We ran harmonic transition-state theory on rev-vdW-DF2 on the reaction Al(hfac)(CH3)* → Al(hfac)* + CH3* on Rh(100) (hfac: hexafluoroacetylacetonate) (remark: this method missed its lab check on barriers) and found that its log10 of the forward rate constant in s⁻¹ at 200 °C is 5.2, its log10 of the forward rate constant in s⁻¹ at 300 °C is 6.4, its log10 of the forward rate constant in s⁻¹ at 400 °C is 7.2 and its common logarithm of the rate constant of the back reaction in s⁻¹ per site, at 300 °C and unit coverages is 10.6.

When *Ru(CH2CHCHCH2)(CO)3 → *Ru(CH2CHCHCH)(CO)3 + *H on CH2CHCHCH2*-precovered Ru(0001), 1.9 CH2CHCHCH2* nm⁻² (periodic surface cell of 1.59 square nanometres) is calculated with harmonic transition-state theory on RPBE//rev-vdW-DF2 (remark: a ligand is bound by another atom than usual; may be too fast, as any rise to the separated fragments isn't counted), the log10 of the forward rate constant in s⁻¹ at 200 °C is 10.4, the log10 of the forward rate constant in s⁻¹ at 300 °C is 10.9 and the log10 of the forward rate constant in s⁻¹ at 400 °C is 11.2.

We ran harmonic transition-state theory on r²SCAN+rVV10//rev-vdW-DF2 on CH3CH2I* → CH2CH2I* + H* on Ir(111) precovered with 4.8 I/nm² (periodic surface cell of 1.03 square nanometres) (remark: the same calculation in rev-vdW-DF2 missed its lab check on clean surfaces' barriers; the layer rearranges into a higher form than its reference, and a lower one may exist) and found that its log10 of the forward rate constant in s⁻¹ at 200 °C is 3.5, its log10 of the forward rate constant in s⁻¹ at 300 °C is 5.0, its log10 of the forward rate constant in s⁻¹ at 400 °C is 6.0, its common logarithm of the rate constant of the back reaction in s⁻¹ per site, at 300 °C and unit coverages is 4.7 and its log10 of the reactive sticking probability at 300 °C, assuming no blocking by the layer is -5.5.

We ran harmonic transition-state theory on optB88-vdW//rev-vdW-DF2 on MoO2I2* + Si* → MoO2I* + SiI* on Mo(321) (5.4 Si/nm² precoverage) (periodic surface cell of 1.11 square nanometres) (remark: the same calculation in rev-vdW-DF2 missed its lab check on clean surfaces' barriers; it may split as it lands; may be too fast, as any rise to the separated fragments isn't counted) and found that its log10 of the forward rate constant in s⁻¹ at 200 °C, per site at unit coverages is 4.7, its log10 of the forward rate constant in s⁻¹ at 300 °C, per site at unit coverages is 6.0 and its log10 of the forward rate constant in s⁻¹ at 400 °C, per site at unit coverages is 7.0.